DFT results

* a-In-Zn-O (cation ratio In:Zn = 1:1), Zn atom (bonded to 4 O; 3.04 Å from the defect) at interstitial H (charge -1; as a hydroxyl; nearest metals Zn at 2.0 Å, In at 2.4 Å, In at 2.7 Å, In at 2.7 Å and In at 3.0 Å): r2SCAN meta-GGA (remark: not checked against measurements; a learned potential made the glass; metals trap two of the electrons, and in HSE06 such forms are almost never as stable as charge +1; without the cell's charged background, about 0.2 eV higher per unit of positive charge; with the core hole its sign may differ) initial-state ΔBE(Zn 1s) vs. the Zn mean in the defect-free film 0.12 eV, initial-state Zn 1s core-level binding energy shift relative to the same atom in the defect-free structure -0.08 eV
* gas-phase reaction Zr(NEtMe)4 + H2O → Zr(NEtMe)3(OH) + HNEtMe: ωB97M-V//PBE0-D3(BJ) (remark: not checked against measurements) enthalpy change of the reaction at 298 K -69.0 kJ mol⁻¹, ΔG_rxn at 298 K and 1 bar -81 kJ mol⁻¹, ΔG_rxn at 500 K and 1 bar -92 kJ mol⁻¹, ΔG_rxn at 700 K and 1 bar -103 kJ mol⁻¹